First-principles data

TiN (titanium(III) nitride) (space group Fm-3m, No. 225), point defect Os_{i} / r²SCAN / Os Bader charge 0.20 e / magnetic moment on the Os atom 0 μB / trace of the relaxation volume tensor 25.7 Å³ / closest Os-N contact 1.95 angstrom / closest Os-Ti contact 2.13 angstrom
Zr substituting for Al at the (112)[1-10] symmetric tilt grain boundary in θ-CuAl2, one solute atom per 0.83 nm² / RPBE (remark: not checked against measurements; the fracture surfaces are metastable) / Rice-Wang embrittlement energy per solute atom, signed negative for embrittlers and positive for cohesion enhancers, solute at its lowest-energy site on either fracture surface 0.18 eV
the reaction Ir(C2H4)2(Cp)* → Ir(C2H4)2* + (Cp)* on Ir(111) precovered with 5.0 O per nm², 1.61 nm² cell / harmonic transition-state theory on RPBE//rev-vdW-DF2 (remark: any barrier to entering the layer is left out; the saddle is mainly another motion than the bond's breaking; may be too fast, as any rise to the separated fragments isn't counted) / log10 of the reactive sticking coefficient at 300 °C, neglecting site blocking by the layer -23.5
Si on As's site with added H near the interface of Al2O3 on As-terminated In0.5Ga0.5As(001), 3.8 Å beneath the top (001) surface of In0.5Ga0.5As, As-terminated, in contact with Al2O3, interface 1 / HISS (remark: one site in one model; one charge is only metastable; the passivant doesn't stay bonded at the defect; its depth differs with its charge; the same calculation in HSE06 missed its lab check) / ε(0/-1) − E_VBM, In0.5Ga0.5As 1.77 eV / ε(0/-2) − E_VBM, In0.5Ga0.5As 1.26 eV
zinc-blende gallium monoarsenide, point defect C_{i}, charge +1, C2v symmetry, atom: the defect's C, with 1 Ga and 2 As as neighbours / r²SCAN / ω_E (stiffest axis, all other atoms clamped) 723 cm^-1 / single-atom vibrational frequency along the axis of intermediate stiffness with all other atoms frozen 716 cm^-1 / Einstein wavenumber along the softest principal axis (all other atoms fixed) 229 cm^-1
single Zr atom adsorbed on a suspended h-BN monolayer / rev-vdW-DF2 (remark: such values missed their lab check) / (2+/+) charge transition level above the VBM -1.62 eV / ε(+2/+1) vs. vacuum -7.59 eV / (+/0) charge transition level above the VBM 1.70 eV / ε(+1/0) vs. vacuum -4.28 eV
α-quartz silicon(IV) oxide, (Ga_{Si}–Cu_{i}) defect complex, charge +1, spin 1/2, about C1 symmetry, nucleus: Cu with 4 O at 1.85 to 2.37 Å, part of the defect and with the most spin / PBEsol on HSE06 geometries (remark: not checked against measurements) / nuclear quadrupole coupling constant e²qQ/h of ⁶³Cu 52.3 MHz
monoclinic (P21/c) HfO2 with Y on 6.25% of the cation sites and compensating vacancies on 1.56% of the O sites, clamped to the polar phase's (001) plane at 0% biaxial strain, in its own lowest orientation, one quasi-random Hf30Y2O63 cell / HSE06 on r²SCAN+rVV10 geometries (remark: not checked against measurements) / shift of the highest occupied level from its position in the polar Pca2_1 film, using anion alignment -0.07 eV / conduction band minimum relative to that of the polar Pca21 film (aligned at the anions) 0.15 eV
CH3N(ads) → CH3(ads) + N(ads) on Ti5Si3(0001) with mixed Si/Ti termination / harmonic transition-state theory on r²SCAN+rVV10//rev-vdW-DF2 (remark: the same calculation in rev-vdW-DF2 missed its lab check on barriers; run without spin, with rev-vdW-DF2's change with spin added; the program warned about an electronic state; an adsorbed atom has sunk below the surface) / log10 of the reverse rate coefficient in s⁻¹ per surface site at 300 °C, for unit coverages of the reacting species -25.1
gas-phase reaction W(OH)Cl4 + H2O → W(OH)2Cl3 + HCl / CCSD(T)//ωB97X-D3(BJ) (remark: the same calculation in ωB97M-V missed its lab check on transition metals' reaction enthalpies; strong spin-orbit coupling is left out) / H(products) − H(reactants) at 298 K -9.2 kJ mol⁻¹
(011) surface of non-polar orthorhombic (Pbcn) HfO2, μ_H2O − E_H2O(gas) = -1.0 eV at 0 K, lowest-energy termination among those considered / r²SCAN+rVV10 (remark: not checked against measurements) / water surface coverage 7.9 H2O per nm²
Si2Cl6 adsorbate on the NiSi(111) slab with mixed Ni–Si termination and a pre-existing Ni adlayer of 7.8 atoms/nm², cell cross-section 1.16 nm^2 / rev-vdW-DF2 (remark: an adsorbed state may be short-lived) / adsorbate net charge from Bader charge analysis -0.17 e / adsorption-induced work function shift Δφ -0.74 eV / ω_max of the adsorbate (harmonic) 561 cm^-1